First-principles data

r²SCAN run on low-density amorphous structure of InGaZnO4 at 5.24 grams per cubic centimetre, O atom (bonded to 1 In, 1 Ga and 1 Zn; 2.77 Å from the defect) at an O vacancy holding one H (charge +1; as H on metal; the missing O was bonded to 2 Ga and 2 Zn; nearest metals Ga at 1.8 Å, Ga at 1.9 Å, Zn at 2.6 Å, Zn at 3.3 Å and Zn at 3.6 Å) (remark: such values missed their lab check; a learned potential made the glass) finished: C_Q(¹⁷O) = 4.68 MHz, quadrupolar asymmetry = 0.79